{"formula": "interstitial N at the coincidence interface of NiAl(110) with two sheets of graphene", "case": "1 solute atom/1.04 nm², supercell matching 9:20 surface cells, rotation θ = 30°, ε(graphene) = 0.8%, -1.2%", "xc": "rev-vdW-DF2", "remark": "the same calculation in r2SCAN missed its lab check; an idealized interface, with no sites tried inside the graphene", "per-solute change in Griffith work of fracture with the solute retained on the graphene surface (Rice-Wang theory, negative if embrittling) [eV]": 4.62}